crystal  symmetry  system  functional  mean nearest-neighbor separation [Å]  film thickness t from the outermost nuclear positions [Å]  closest atom–atom distance [Å]
beta-MgPd3  Pm-3m  (111) surface, 6.8 Å film  DFT (PBEsol)  2.742  4.565  2.736